compound & space group & system & theory & lowest optical phonon at the zone centre (negative if imaginary) [cm⁻¹] \\
\hline
V4Nb2N3 & C2/m & - & MACE-MPA-0 (machine-learned potential) & 115.3 \\
BiSbSeTe2 & R3m & at 1.5 GPa & PBE+D3(BJ) & 48.66 \\